DFT results

Crystal, Symmetry, Theory, Remark, Result
La₆HfO₁₂, R-3, r²SCAN, -, maximum local magnetic moment 0.29 μB; saturation magnetization 0.08 T; absolute spin polarisation at the Fermi level 99 %; E(lowest non-FM order) − E(FM) 13 meV per magnetic atom
Ce4MgN5, I4/m, r²SCAN, -, maximum local magnetic moment 0.54 μB; saturation magnetization 0.19 T; absolute spin polarisation at the Fermi level 79 %; E(lowest non-FM order) − E(FM) 11 meV per magnetic atom
InV₂O₅, C2/c, r²SCAN, -, maximum local magnetic moment 1.13 μB; saturation magnetization 0.39 T; E(lowest non-FM order) − E(FM) 15 meV per magnetic atom
Sr₂La₂Cr₃SbO₁₂, C2/m, r²SCAN, the magnetic order is undecided, maximum local magnetic moment 2.34 μB; saturation magnetization 0.15 T; E(lowest non-FM order) − E(FM) -68 meV per magnetic atom